Simulation summary

diamond cubic Si [Fd-3m], C on Si's site next to interstitial Cl, in its lowest form at each charge / DFT-r2SCAN / relaxation volume for q = +1, EF at the VBM -3.5 Å^3 / defect relaxation volume in charge state +1 at EF = E_CBM -6.3 Å^3 / biaxial strain coefficient of the defect formation energy ((001) plane, tensile positive), lowest value over all orientations, charge state +1, Fermi energy at the valence-band edge 9 meV/% / max. slope of formation energy vs. (001) biaxial tensile strain across orientational variants of the defect, q = +1, EF = VBM 40 meV/% / rate of change of the formation energy with uniaxial-stress tensile strain along [110], q = +1, Fermi energy at the valence band edge, lowest value over orientations -76 meV/% / maximum strain derivative of the defect formation energy over orientations, uniaxial tension along [110], charge state +1, Fermi level at the VBM 99 meV/%